Compound & Symmetry & Method & Result \\
\hline
Ca$_{10}$(PO$_4$)$_6$Se & No. 147 & r2SCAN shifted to the HSE06 gap & real part of the refractive index at 589 nm with the electric field perpendicular to c 1.74; refractive index along the c axis at 589 nm 1.76 \\
RhSBr & C2/m & r2SCAN+rVV10 shifted to the HSE06 gap & index of refraction at 589 nm approximately perpendicular to the bc-plane 3.13; refractive index n for 589 nm light polarised at 4° to the c axis 3.67; refractive index along the b axis at 589 nm 3.80 \\
Rb3KFe2O8 & P-3m1 & r2SCAN+U shifted to the HSE06 gap & real part of the refractive index at 589 nm with the electric field perpendicular to c 1.91; refractive index along the c axis at 589 nm 1.98 \\
Ba$_3$Sr$_9$Al$_4$O$_{16}$F$_4$ & No. 89 & r2SCAN shifted to the HSE06 gap & real part of the refractive index at 589 nm with the electric field perpendicular to c 1.80; refractive index along the c axis at 589 nm 1.78 \\